First-principles data

(110)-oriented ZnCo3 surface (#123), 5.3 Å thick
functional: r²SCAN
magnetization M: 1.30 Bohr magnetons per atom

BaIrRhO6 (P312)
functional: TM
average DOS within approximately ±0.4 eV of the Fermi level: 0.583 states/eV per atom

iron distannide (#69), Be incorporated on the Sn sublattice (Be_{Sn}) (site 1 of 2), 1-in-24 replacement
functional: r²SCAN+rVV10
remark: doubtful: it includes the strain energy of another functional's geometry
ΔE_sub: 1.06 eV

Sc3AlO (Pm-3m)
functional: HSE06
average DOS within approximately ±0.4 eV of the Fermi level: 0.556 states/eV per atom

(110)-oriented SnRh2 surface (#62), 5.0 Å thick
functional: HSE12
computed band-gap energy: 0.00 eV

ScSrSb (#139), Ti incorporated on the Sc sublattice (Ti_{Sc}), 1-in-10 replacement
functional: r²SCAN+rVV10
average DOS within approximately ±0.4 eV of the Fermi level: 0.659 states/eV per atom
degree of spin polarisation around E_F: 30.32 %
total magnetization of the cell: 9.468 μ_B
highest spin moment of any atom: 1.950 μ_B

ScPt5Zn4 (P4/mmm), (101) surface, 11.4 Å film
functional: HSE06
electron work function: 4.44 eV

Sn3Ba4Ge9 (#8)
functional: HSE06
computed band-gap energy: 0.00 eV

Sn7Au2Ni4 (#12)
functional: r²SCAN
heat of formation: -0.17 eV atom⁻¹

AgRuCa2O6 (#146), neutral Ag vacancy defect (Vac_{Ag}), 40-atom supercell, referenced to the pure elements
functional: r²SCAN
formation energy: 1.70 eV

Sn3Sr5 (#69), neutral Sn self-interstitial (Sn_{i}), in the tin-rich limit, using a cell of 32 atoms
functional: MACE-MPA-0 (machine-learned potential)
formation energy: 0.42 eV

AlLuH4F2 (#139)
functional: SevenNet-0 (machine-learned potential)
heat of formation: -1.31 eV atom⁻¹

(100)-oriented AlMg2NaSe4 surface (#121), 9.4 Å thick
functional: HSE06
avg. NN distance r_NN: 2.476 Å
distance between the top and bottom atomic planes of the slab: 9.211 Å
closest atom–atom distance: 2.331 Å

(11-20)-oriented VTa2O6 surface (#162), 10.3 Å thick
functional: PBEsol
highest spin moment of any atom: 1.713 μ_B

AlCu2 (#63)
functional: mBEEF
average DOS within approximately ±0.2 eV of the Fermi level: 0.263 states/eV per atom

Cu4Ag (#123)
functional: PBEsol
average DOS within approximately ±0.2 eV of the Fermi level: 0.305 states/eV per atom